Calculated properties

compound; symmetry; system; functional; remark; result
gas-phase oxidative-addition pathway from PtCl2(CO)2 + PH3 to PtH(PH2)Cl2(CO)2; -; -; PW6B95-D3(BJ)//ωB97X-D3(BJ); the same calculation in ωB97M-V missed its lab check on activation energies; activation enthalpy ΔH‡ at 298 K for the singlet pathway from isolated reactants 139.6 kJ mol⁻¹
H_ad–Y_Mo complex, free-standing 2H-phase MoS2 single layer; -; -; dielectric-dependent range-separated hybrid r2SCAN; "an unsure charge correction; such values missed their lab check"; "(−/2−) defect level above the top of the valence band 2.33 eV; (−/2−) defect level below the bottom of the conduction band 0.42 eV; (-1/-2) charge transition level relative to the vacuum level -4.33 eV"
two H trapped at one O vacancy in amorphous In–Zn–O with an In:Zn cation ratio of 1:5; -; site-averaged; DD-PBE0 + transition-state theory with r2SCAN prefactors; "a learned potential made the glass; not checked against measurements; in r2SCAN it would probably ionise first at some sites; a larger cell would probably lower r2SCAN's barrier at most sites"; lg of the lowest-barrier 2 metal–H → H2 rate in s⁻¹, 0 charge state, 250 °C 0.3
ordered Hf0.5Zr0.5O2; Pc, #7; vacancy–W complex (V(Hf)–W(Hf)), polar orthorhombic phase, Hf and Zr in alternate (001) planes, charge -3, spin 1/2, about C1 symmetry, nucleus: Zr with 7 O at 2.04 to 2.27 Å, 3.49 Å from the atom with the most spin; DD-PBE0 on HSE06 geometries; -; ∫(ρ↑ − ρ↓) dV over the atom's Voronoi cell 0.004 electrons
C on Si's site with added H near the interface of pseudomorphic Si0.75Ge0.25 on Si(001); -; 3.4 Å into the Si from interface 1; DFT-HSE06; "one site in one model; one charge is only metastable; this method missed its lab check"; thermodynamic charge-state transition energy (+1/0) from the valence band top of Si0.75Ge0.25 -0.04 eV
SiH3 adsorbed on Si-terminated TaSi2(10-12) precovered with 11.8 Si per nm²; -; 1.53 nm² cell; r2SCAN+rVV10//rev-vdW-DF2; the same calculation in rev-vdW-DF2 missed its lab check on clean surfaces; "E_f (vs. SiH4(g), H2(g)) -0.99 eV; adsorption energy difference from the bare surface (positive if weaker) -0.01 eV"
amorphous indium-zinc oxide (2:1 In:Zn); -; O atom (bonded to 4 In at 2.12 to 2.34 Å), pristine, quenched model 6; r2SCAN with semicore states; "such values missed their lab check; a learned potential made the glass"; ¹⁷O quadrupole coupling C_Q (eQV_zz/h) -2.14 MHz
clean β-Si3N4(10-10) surface; -; "O atom (in C2H3O2; bonded to C, and to Si of the surface; one of 2 alike) of reacted acetic acid (split into C2H3O2 (on Si) and H (on N)), areal coverage of 0.76 per square nanometer"; r2SCAN ΔSCF on r2SCAN+rVV10 geometries; "its lab check passed, but had no case like this; other products may be lower; less sure, as electrons probably drifted into a level that the hole pulls down"; O 1s binding energy (referenced to the vacuum level of the adsorbate-free surface, calibrated to one measured line) 540.36 eV
gaseous WCl5(py)⁻; -; triplet, anion of: pentachloro(pyridine)tungsten; ωB97X-D3(BJ); -; zero-point energy correction 2.667 eV
single layer of NbOI2-type NbOCl2; -; biaxially strained by -1%, initialized in a polar state and then relaxed; DFT-PBEsol; not checked against measurements; calculated energy band gap 0.69 eV
slab of Ge(110) whose top-layer atoms are each capped with one H; -; etch step (*Ge)(*GeH)2Ge• + CHF3(g) → (*Ge)(*GeH)2GeF + CHF2(g) (the dangling bond taking F from CHF3), in-plane cell area of 1.36 nm²; HSE06-D3(BJ)//r2SCAN+rVV10 with a ωB97M-V cluster correction; not checked against measurements; "adsorption energy of the pre-reaction complex (negative if exothermic) -0.15 eV; ΔE_rxn with reactants and products at infinite separation 0.68 eV; reaction energy ΔEr (free reactants to adsorbed products, desorption excluded) 0.55 eV; energy required to desorb the volatile reaction product 0.13 eV"
wurtzite GaN; -; Mn–Ca complex (Mn(Ga)–Ca(Ga)), spin-polarized, total moment 2 μB at charge state +1 and 3 μB at charge state 0; HISS; such values missed their lab check; 0 K emission peak width (FWHM) for capture of a CBM electron by the +1 charge state 0.55 eV
the sublimation Li2(hmds)2(C5H10O)2(s) → Li2(hmds)2(C5H10O)2(g) (C5H10O has SMILES C1CCOCC1); -; molecular crystal, space group P21/c, 4 formula units per primitive cell; PBE0-D4//rev-vdW-DF2; the same calculation in rev-vdW-DF2 missed its lab check on differences between like compounds; "electronic sublimation energy (no vibrational corrections) 125.6 kJ mol⁻¹; enthalpy of sublimation at 298 K, estimated as the static sublimation energy minus 2RT 120.7 kJ mol⁻¹; D4 dispersion contribution to the static sublimation energy 155.1 kJ mol⁻¹"
Ge(001)-(2×1)-Cl surface; -; "reaction GeH4(g) + Cl* → GeH3* + HCl(g) (exchange with a surface group; the two bonds swap partners) at a surface Sn atom next to Ge, surface supercell of 2.56 nm²"; RPBE//r2SCAN+rVV10; not checked against measurements; "precursor-state adsorption energy before reaction (negative = bound) 0.33 eV; energy of the separated products relative to the separated reactants 0.10 eV; E(adsorbed products) − E(separated reactants), before desorption 0.74 eV; energy needed to release the adsorbed product into the gas phase -0.63 eV"
Al–Cp bond cleavage in CpAl(N(CH3)2)2* yielding Al(N(CH3)2)2* and surface-bound Cp on the Al/Ir termination of IrAl(110); -; -; rev-vdW-DF2; "this method missed its lab check; an adsorbate's ring lies on the surface, and has nearly left its metal; the barrier may be too low, as DFT didn't follow the whole path"; ETS − EIS, with the adsorbed reactant as initial state 0.51 eV
alpha-cristobalite SiO2 (101) surface carrying 4.9 × 10¹⁴ single silanols/cm²; -; band of the O-H stretch of hydrogen-bonded OH bonded to Si (one mode per cell) at the reacting site after the step O-HfI3* + H2S → O-HfI2(SH)* + HI (earlier: HfI4 binds at O-H and loses I as HI), simulation cell of 1.6 nm²; r2SCAN+rVV10; "not checked against measurements; the product may have lower forms"; integrated IR absorption intensity per cell, polarised along the surface normal 210 km/mol
zircon-type HfSiO4; -; La dopant on a Hf site (La(Hf)), spin-polarized, total moment 2 μB at charge state +1 and 1 μB at charge state 0; DFT-r2SCAN; "less sure for a partly filled level; one charge would lose its carrier to a band; depends on the cell's size; such values missed their lab check"; "ΔE_rel at q = +1, initial geometry q = 0 0.32 eV; SHR in charge state +1, from the geometry of charge state 0 3.8; effective vibrational quantum ħΩ at charge +1 along the generalized coordinate Q between charge states +1 and 0 28 meV; ΔE_rel at q = 0, initial geometry q = +1 0.33 eV; SHR in charge state 0, from the geometry of charge state +1 4.0; effective vibrational quantum ħΩ at charge 0 along the generalized coordinate Q between charge states +1 and 0 32 meV"
cubic GaAs; F-43m, #216; C_Ga at the Ga core of the Frank partial bounding an intrinsic stacking fault, Burgers vector b = 1/3⟨111⟩, dislocation line ∥ ⟨110⟩, stacking fault plane (111), most stable core found, defect spacing along the line 16.0 Å; DFT-r2SCAN; "not checked against measurements; includes the potential of a charged line, which depends on the cell"; +1/-1 charge-state transition energy at the dislocation core, referenced to the bulk valence band edge 0.26 eV
reaction Ru(acac)(CO)2* → Ru(acac)(CO)* + CO* on Al/Ru-terminated RuAl(110); -; acac: acetylacetonate; optB88-vdW//rev-vdW-DF2; the same calculation in rev-vdW-DF2 missed its lab check; ETS − EIS, with the adsorbed reactant as initial state 0.59 eV
ZrO2:Sc,V (9.38 and 9.38 cat%, respectively) in the monoclinic P21/c phase; -; fully relaxed, single Zr26Sc3V3O64 SQS; HSE06 on r2SCAN+rVV10 geometries; not checked against measurements; calculated energy band gap (counting any defect levels) 3.44 eV
elementary step MoOCl3* → MoCl3* + O* on CO-covered Mo(110) with 10.7 preadsorbed CO per nm²; -; A = 1.12 nm²; optB88-vdW//rev-vdW-DF2; "the same calculation in rev-vdW-DF2 missed its lab check on clean surfaces' barriers; the saddle has no imaginary mode on a rigid slab; an earlier saddle may be higher"; "transition-state energy relative to the gas-phase reactant -0.58 eV; coverage-induced shift of the transition-state energy from its clean-surface value, both relative to the gas phase 4.17 eV"
a Se vacancy with added H near the interface of amorphous Al2O3 on monolayer WSe2; -; 1.6 Å into the monolayer WSe2 from interface 1; HISS; "one site in one model; the passivant doesn't stay bonded at the defect; includes a wider rearrangement of the stack; the defect moves or rebonds away from this site; its depth differs with its charge; the same calculation in HSE06 missed its lab check"; "trap energy above the valence band of 1L WSe2, +1/0 transition 0.90 eV; trap energy above the valence band of 1L WSe2, 0/-1 transition 1.34 eV"
amorphous phase of Si4O5N2; -; reaction Si-O + HBr → Si-Br + H-O of one molecule with one Si-O bond, a single typical 1.66 Å bond between the attacked Si (bound to 3 O, 1 N) and the leaving O (bound to 2 Si, bond angle 93°); PBE0-D3(BJ) on r2SCAN+rVV10 geometries; "the same calculation in r2SCAN+rVV10 missed its lab check on reaction energies; a learned potential made the glass; the attacked bond doesn't fully break"; ΔEr with respect to the isolated gas molecule and the empty glass host (exothermic if < 0) 1.17 eV
fluorinated m-ZrO2(-111), F areal density 18.0 × 10¹⁴ cm⁻²; -; "ligand transfer F* + BCl3 → Cl* + BFCl2, which hands Cl to a top Zr atom (originally bonded to 5 F and 3 O; already with 1 Cl in place of as many F), cell area 1.33 nm²"; r2SCAN+rVV10; "the starting surface has a lower form; the surface is metastable, as it has a lower form"; "TS Bader partial charge on the reacting Zr atom 2.68 e; TS Bader partial charge on the reacting F atom -0.84 e; TS Bader partial charge on the reacting B atom 2.17 e; TS Bader partial charge on the reacting Cl atom -0.60 e"
polar Pca2_1 HfO2(111) slab between the (0001) faces of two ruthenium electrodes shorted together; -; 6 cation planes thick, hcp Ru strained to fit the film, abrupt single-domain model, polarization counted from cubic fluorite, with 1/2 H added for each outermost cation at its top interface, polarized away from the top interface; RPBE on r2SCAN+rVV10 geometries; "not checked against measurements; includes any change in the interface's reconstruction"; energy change from the stoichiometric interface, relative to H2 at 0 K, uncorrected -0.14 eV per H added
gaseous TeH(NEt2)⁻; -; doublet, in loosely held pieces, anion of: (diethylamido)hydridotellurium; ωB97X-D3(BJ); -; "Te-H distance (min.) 1.663 Å; r(Te-N) 4.562 Å"
reaction AlH3(N(CH3)3)* → AlH3* + N(CH3)3* on Al-terminated Al3Ta(110) precovered with 15.1 F per nm²; -; A = 1.4 nm²; RPBE//rev-vdW-DF2; "the layer has a lower arrangement that the search missed; the surface itself rearranges; counts from the reactant's rearranged layer; the top may be too high, as its layer is in a higher form than the reactant's; the search may have missed a lower arrangement of the layer; may include a further rebuilding of the surface; only an estimate, as no saddle converged; it binds differently on the clean surface"; coverage-induced shift of the transition-state energy from its clean-surface value, both relative to the gas phase 0.50 eV
Ta-site Si at the (11-21) twin boundary in TaN (WC structure type); -; solute concentration at the boundary of 1 atom/0.66 nm²; DFT-PBEsol; not checked against measurements; solute-induced change in the work of separation per solute atom in the Rice-Wang model, lowest-energy site on either fracture surface (negative = embrittling) -2.40 eV
bixbyite In2O3; Ia-3, #206; N dopant on an O site (N(O)); DD-RSH-CAM; this charge state isn't settled; "nearest-neighbour N–O distance, charge state +5 1.23 Å; off-center displacement of N (charge state +5) 2.09 Å"
pristine p(2×2)-reconstructed Si(100) with buckled dimers; -; Cl atom (bonded to Mo) of intact adsorbed MoO2Cl2, areal coverage of 0.85 per square nanometer; PBEsol ΔSCF on r2SCAN+rVV10 geometries; "its lab check passed, but had no case like this; at best metastable, as a reacted form is lower; less sure, as electrons probably drifted into a level that the hole pulls down"; Cl 2p3/2 binding energy (referenced to the vacuum level of the adsorbate-free surface, calibrated to one measured line) 203.90 eV
crystalline SnF4; I4/mmm; etch reaction SnF4(s) + 3 C2H6(g) → SnF(C2H5)3(g) + 3 HF(g); rev-vdW-DF2//r2SCAN+rVV10; only r2SCAN+rVV10 has a lab check's verdict; overall reaction energy per atom removed 3.43 eV
MoOCl4 on Si-terminated Mo3Si(110) with 14.8 O atoms per nm² preadsorbed; -; A = 1.35 nm²; optB88-vdW//rev-vdW-DF2; "the same calculation in rev-vdW-DF2 missed its lab check on clean surfaces; the surface itself rearranges; an adsorbed state may be short-lived; only a state on top of the layer, and a chemisorbed one may have been missed; it may split as it lands; the layer has a lower arrangement that the search missed"; adsorbate binding energy (negative = attractive) -0.69 eV